At the r2SCAN-D4/SMD//B3LYP-D4 level, the aqueous cleavage of the Si-Si bond of SiH(OH)-SiH2 in the ring SiH(OH)(SiH2)3 (a cluster model of amorphous silicon) by HF (3 additional explicit H₂O, etchant at 1 mol L⁻¹, associative reaction path) (remark: this method missed its lab check; the change with temperature is unreliable) shows a log10 of the Eyring rate per bond in s⁻¹ (80 °C, 1 mol/L of etchant) of 3.9.
At the r2SCAN on r2SCAN+rVV10 geometries level, a Si atom (in C3H7Cl2Si; bonded to C and 2 Cl, and to 2 O of the surface) of the adsorbed product of the step O-H* + Si(nPr)Cl3 → O-Si(nPr)Cl2* + HCl on hydroxylated (-111) surface of monoclinic HfO2 with 2.3 terminal and 2.3 bridging OH groups per nm² (at a coverage of 0.76/nm²) (remark: the product may have lower forms) shows a Bader charge of Si (ground state) of 2.92 e, a Bader charge of Si (with the core hole, counting its charge) of 2.36 e and an adsorbate's gain of Bader electrons with the core hole (which overstates the charge transfer) of 0.47.
According to HSE06 ΔSCF on r2SCAN+rVV10 geometries, a C atom (in C4H12NSi; bonded to 3 H and C; one of 3 alike) of the adsorbed product of the step O-H* + SiH2(NHtBu)2 → O-SiH2(NHtBu)* + tBuNH2 on amorphous SiO2 surface at a coverage of 4.1 OH per nm² (at a coverage of 0.69/nm²) (remark: not checked against measurements; one small patch, and a learned potential made the glass; the surface is metastable, as it has a lower form; the product may have lower forms) has a core-level C 1s binding-energy shift (relative to C bonded to 3 H and C in gaseous SiH2(NHtBu)2) of -0.17 eV.
According to r2SCAN+rVV10+SOC, free-standing 2H-phase MoS2 monolayer with one S atom replaced by OH (remark: such values missed their lab check) has a transition level above valence band (+1/0) of 1.23 eV, a transition level below conduction band (+1/0) of 0.50 eV, a transition level relative to the vacuum level (+1/0) of -4.89 eV, a transition level above valence band (0/-1) of 2.13 eV, a transition level below conduction band (0/-1) of -0.40 eV and a transition level relative to the vacuum level (0/-1) of -3.99 eV.
At the r2SCAN+rVV10//rev-vdW-DF2 level, adsorbed SiH2SiH2 on Mo(111) (remark: the same calculation in rev-vdW-DF2 missed its lab check) shows a formation energy (against SiH4(g) and H2(g)) of -3.49 eV.
At the transition-state theory on PBEsol with r2SCAN+rVV10's prefactor level, an individual Pt adatom on top of the second pseudomorphic Pt layer on Ru(0001) (remark: not checked against measurements; the added element's arrangement is assumed) shows a rate per path of hopping in the easiest direction (25 °C) of 8.8e+07 s⁻¹, a rate per path of hopping in the easiest direction (100 °C) of 6.5e+08 s⁻¹, a rate per path of hopping in the easiest direction (250 °C) of 6.4e+09 s⁻¹ and a rate per path of hopping in the easiest direction (400 °C) of 2.3e+10 s⁻¹.
According to HSE06 at r2SCAN's lattice, interstitial C next to interstitial C in C (Fd-3m) (charge +1, C2h symmetry, local vibrational mode: the 2nd highest of 5 found about its light atoms, shared by the defect's C and C) (remark: the defect has a further local mode, which wasn't calculated) has a harmonic wavenumber of 1980 cm-1.
According to RPBE + dilute-defect thermodynamics, Mo on Si's site in Mo5Si3 (I4/mcm) (the 4a Si site) (remark: not checked against measurements) has an effective formation energy at low temperature (stoichiometric crystal) of 1.90 eV.
According to r2SCAN+rVV10, the band of the symmetric C-H stretch of CH3 bonded to Si (one mode per cell) at the reacting site after the step SiH3CH3(g) → SiH2CH3* + H* (at neighbouring atoms of two dimers in one row (bare Ge and bare Ge)) on clean Si(001)-2×1 (2.4 nm² cell) (remark: the product may have lower forms) has a mean length of the stretching bonds of 1.094 Å and a Cartesian force constant between the bond's two atoms (along the bond) of 30.1 eV/Å².
At the ωB97M-V//ωB97X-D3(BJ) level, CO elimination from gaseous MnI(CO)3⁺ yielding MnI(CO)2⁺ (remark: not checked against measurements; far from the other functionals) shows a dissociation energy at 0 K of 0.72 eV.
At the GGA-PBEsol level, rock-salt MgO with 4 Be for Mg in 16 formula units (one quasi-random cell, (111) film clamped to the lattice of TiN, space group P1, pseudocubic axes a ≤ b ≤ c, single domain at 0 K and fixed strain) (remark: the same calculation in r2SCAN+rVV10 missed its lab check; for one orientation of the dopants; r2SCAN+rVV10 misses the rise in permittivity seen in real (Be,Mg)O films) shows a mean static permittivity of 10.4, a static permittivity normal to the film of 9.75, a static permittivity along a of 9.97, a static permittivity along b of 10.4 and a static permittivity along c of 10.7.
At the HSE06-D3(BJ)//r2SCAN+rVV10 level, the reaction Si2H6 → SiH2(SiH3)* + H* on a-Al2O3 with a surface OH coverage of 7.2 per nm² (1.11 nm² of surface per supercell) (remark: not checked against measurements; a product has no bond to the surface, and might desorb; one patch of a glass that a learned potential made; the slab has a lower form) shows a reaction energy (from the separated reactants to the adsorbed products) of -0.30 eV.
According to r²SCAN, an In atom (bonded to 5 O at 2.06 to 2.29 Å) in amorphous phase of In-Ga-Zn-O with 1:1:2 cation stoichiometry (defect-free quenched configuration #3) (remark: such values missed their lab check, which had only other elements; a learned potential made the glass) has a quadrupole coupling C_Q of ¹¹⁵In of -296 MHz and a field-gradient asymmetry η of 0.31.
According to r2SCAN+rVV10, an antiparallel-stacked HfS2 bilayer in the AbC AcB configuration (stacking written from the bottom layer up, anion sites capitalized, field D/ε0 applied normal to the layers, positive toward the top, no relaxation in the field) (remark: not checked against measurements) has an out-of-plane electronic polarizability per area over ε0 (slope of the potential step against the field) of 9.28 Å.
According to r2SCAN ΔSCF on r2SCAN+rVV10 geometries, an F atom (in F5Mo; bonded to Mo; one of 3 alike) of the adsorbed product of the step MoF6 → MoF5* + F* on bare Ir(111) (coverage 0.98 per nm²) (remark: its lab check passed, but had no case like this; the product may have lower forms) has a core-level F 1s binding energy (from the Fermi level, calibrated to one measured line) of 683.63 eV.
At the B3LYP-D4/C-PCM with no outer waters level, the neutral complex [Cd(H2O2)(OH)2(H2O)2] in water (distorted square pyramidal, singlet, ligand bound by 1 OH, protonated at O and coordinated O; ligand, in any protonation state: peroxide) shows a bond length from Cd to the ligand's OH of 2.686 Å, a shortest bond length from Cd to hydroxide of 2.101 Å, a longest bond length from Cd to hydroxide of 2.137 Å, a shortest bond length from Cd to water of 2.409 Å and a longest bond length from Cd to water of 2.437 Å.
At the rev-vdW-DF2//r2SCAN+rVV10 level, the etch step *TiF2 + *O + HF(g) + HF(g) → *TiF2-F + *O-H + HF(g) (HF splitting its H-F bond over TiF2 and O, with a second HF as the proton's relay) on fluorinated rutile TiO2(110) surface with 5.2 terminal and 5.2 bridging F atoms per nm² (initial bond lengths of one Ti at the site: Ti–O 1.86, 1.90, 1.90, 2.02 Å and Ti–F 1.97, 1.97 Å, 1.15 nm² cell) (remark: not checked against measurements; sensitive to the slab's thickness; the surface is metastable, as it has a lower form) shows an activation barrier (from the adsorbed state) of 1.16 eV, a transition-state energy (relative to the separated reactants) of 0.62 eV and a reverse barrier (from the adsorbed products) of 0.30 eV.
According to ωB97X-D3(BJ), gaseous CCl2Br (name: bromodichloromethyl radical) has a C-Cl distance (center to ligand) of 1.697 Å, a C-Br distance of 1.860 Å, a Br-C-Cl angle of 118 degrees and a Cl-C-Cl angle of 117 degrees.
According to r2SCAN with semicore states, an O atom (bonded to 1 In, 2 Ga and 1 Zn at 1.92 to 2.10 Å) in amorphous phase of In-Ga-Zn-O with 1:3:2 cation stoichiometry (defect-free quenched configuration #1) (remark: such values missed their lab check; a learned potential made the glass) has a quadrupole coupling C_Q of ¹⁷O of 2.50 MHz.
At the B2GP-PLYP-D3(BJ)//ωB97X-D3(BJ) level, electron-impact cracking of RuF(NH2) gas to RuF⁺ + NH2 + 2e⁻ (remark: not checked against measurements) shows a thermochemical threshold energy at 0 K of 11.57 eV.
According to r²SCAN, an In atom (neighbours O at 2.05, 2.11, 2.13 and 2.19 Å; nearest metal Zn at 2.73 Å; 2.05 Å from the defect) at an O vacancy (charge +1; the missing O was bonded to 2 In and 2 Zn; nearest metals Zn at 2.0 Å, In at 2.0 Å, In at 2.1 Å, Zn at 2.2 Å and Zn at 3.1 Å) in amorphous phase of In-Ga-Zn-O with 5:1:6 cation stoichiometry (remark: a learned potential made the glass; it may ionize in a larger cell; this form is never the stable one in HSE06) has a net s spin on the atom (in its PAW sphere) of 0.042 electrons, a net p spin on the atom (in its PAW sphere) of 0.036 electrons and a net d spin on the atom (in its PAW sphere) of 0.012 electrons.
According to r²SCAN, a Ga atom (bonded to 5 O; 3.82 Å from the defect) at interstitial H (charge -1; as a hydroxyl; nearest metals Zn at 2.3 Å, Ga at 2.4 Å, Ga at 2.4 Å, In at 2.8 Å and In at 2.9 Å) in amorphous In-Ga-Zn oxide (In:Ga:Zn = 2:2:1) (remark: such values missed their lab check; a learned potential made the glass; it may ionize in a larger cell; metals trap two of the electrons, and in HSE06 such forms are almost never as stable as charge +1; the sign means little, as η is near 1) has a quadrupole coupling C_Q of ⁷¹Ga of -6.6 MHz and a field-gradient asymmetry η of 0.92.
According to detailed balance with unit sticking on optB88-vdW//rev-vdW-DF2, a TiI3 adsorbate on γ-phase TiAl(110) with Al termination (remark: the same calculation in rev-vdW-DF2 missed its lab check on binding energies) has a log10 of the desorption rate constant in s⁻¹ (200 °C) of -13.5, a log10 of the desorption rate constant in s⁻¹ (300 °C) of -8.1 and a log10 of the desorption rate constant in s⁻¹ (400 °C) of -4.3.
According to ωB97M-V//ωB97X-D3(BJ), the gas-phase dissociative ionization e⁻ + NbEtF4 → NbEtF3 + F⁺ + 2 e⁻ (remark: not checked against measurements) has a thermochemical threshold energy at 0 K of 22.75 eV.